DFT results

With DFT-r2SCAN, we obtain for Y16Bi15CoO48 (P1) a modulus of elasticity in shear of 35 GPa and a Young's modulus E of 85 GPa.

Calculations on ordered Na0.5Li0.5MnFe2P3O12 (P1) with r2SCAN+U yield a modulus of elasticity in shear of 51 GPa and a Young's modulus E of 131 GPa.

Calculations on HfNiSi (Pnma) with DFT-r2SCAN yield a modulus of elasticity in shear of 115 GPa and a Young's modulus E of 285 GPa.

Calculations on (NH3OH)2C4O4N10·H2O (P-1) with r2SCAN+rVV10 yield a modulus of elasticity in shear of 9 GPa and a Young's modulus E of 24 GPa.

With DFT-r2SCAN, we obtain for PuScB4 (P6/mmm) a modulus of elasticity in shear of 177 GPa and a Young's modulus E of 392 GPa.

Calculations on MgPtSi (Pnma) with DFT-r2SCAN yield a modulus of elasticity in shear of 44 GPa and a Young's modulus E of 120 GPa.

With DFT-r2SCAN, we obtain for potassium diuranate (P2_1/c) a modulus of elasticity in shear of 36 GPa and a Young's modulus E of 92 GPa.

With DFT-r2SCAN, we obtain for Ta2CrB2 (P4/mbm) a modulus of elasticity in shear of 224 GPa and a Young's modulus E of 536 GPa.

With DFT-r2SCAN, we obtain for BaCuGa (P-6m2) a modulus of elasticity in shear of 10 GPa and a Young's modulus E of 28 GPa.

With r2SCAN+D4, we obtain for HgAs2 (C2/m) a modulus of elasticity in shear of 18 GPa and a Young's modulus E of 46 GPa.

With DFT-PBEsol, we obtain for Zr3AsTe3 (P21/m) a modulus of elasticity in shear of 41 GPa and a Young's modulus E of 100 GPa.

Calculations on HfB12 (Fm-3m) with r2SCAN+rVV10 yield a modulus of elasticity in shear of 215 GPa and a Young's modulus E of 499 GPa.

With DFT-r2SCAN, we obtain for ordered Ta0.75Nb0.25 (Fm-3m) a modulus of elasticity in shear of 58 GPa and a Young's modulus E of 158 GPa.

Calculations on ErFe8Al4 (I4/mmm) with DFT-r2SCAN yield a modulus of elasticity in shear of 64 GPa and a Young's modulus E of 164 GPa.

With DFT-r2SCAN, we obtain for SrCu2Sb2 (C2/m) a modulus of elasticity in shear of 33 GPa and a Young's modulus E of 85 GPa.

Calculations on AgCuIn2Se4 (I-4) with r2SCAN+rVV10 yield a modulus of elasticity in shear of 17 GPa and a Young's modulus E of 47 GPa.

With r2SCAN+rVV10, we obtain for ordered Sb2Te2.5Se0.5 (Cm) a modulus of elasticity in shear of 20 GPa and a Young's modulus E of 49 GPa.

Calculations on CaCdW2O8 (I-4) with DFT-r2SCAN yield a modulus of elasticity in shear of 31 GPa and a Young's modulus E of 84 GPa.

Calculations on Mo24InSi7 (Im-3) with DFT-r2SCAN yield a modulus of elasticity in shear of 136 GPa and a Young's modulus E of 347 GPa.

With DFT-r2SCAN, we obtain for ZrSi2O6 (C2/c) a modulus of elasticity in shear of 52 GPa and a Young's modulus E of 130 GPa.

Calculations on W2Al (P-3m1) with DFT-r2SCAN yield a modulus of elasticity in shear of 106 GPa and a Young's modulus E of 277 GPa.

With DFT-r2SCAN, we obtain for Ba3Ag4Bi4 (Immm) a modulus of elasticity in shear of 25 GPa and a Young's modulus E of 63 GPa.

Calculations on Hf2Ta2C3 (R-3m) with DFT-r2SCAN yield a modulus of elasticity in shear of 182 GPa and a Young's modulus E of 441 GPa.

Calculations on samarium tritelluride (Cmcm) with r2SCAN+D4 yield a modulus of elasticity in shear of 24 GPa and a Young's modulus E of 60 GPa.